Crystal	Symmetry	Case	Theory	V/N [Å³ per atom]
Cd2Zn4TeSSe4	P1	-	r2SCAN	25
InGaPSb	Cm	-	LDA	26
RuSn	P6_3/mmc	-	optB88-vdW	20
Pb2GeSn	Pmm2	under 4.5 GPa	r2SCAN+rVV10+SOC	32
MgLi2SiTe4	I-42m	-	PBEsol	30
SrCaZn2Si2	P-3m1	-	PBEsol	22
Au2In5Sn3	P1	-	PET-OMat-S (machine-learned potential)	26
Li2TiN2	P-3m1	+2.4% [1-100] uniaxial strain	PET-MAD-S 1.6+D3(BJ) (machine-learned potential)	9
InGa5Te4	Cm	-	r2SCAN	26
In3Al2N2As3	R3m	-	HSE06	20
Ni3Ge	P63/mmc	-	BEEF-vdW	12
MgZnSe2	R-3m	(10-10)-plane biaxial strain: -3.6%	LDA	18
Mg2As2S4BrCl	Cm	-	B3LYP+SOC	26
Cs2SrCdBi2	P-4m2	-	SevenNet-l3i5 (machine-learned potential)	45
Cs2GeF2Cl4	I4/mmm	-	PBEsol	28
CuHg2InTe4	Cm	-	MACE-MPA-0 (machine-learned potential)	34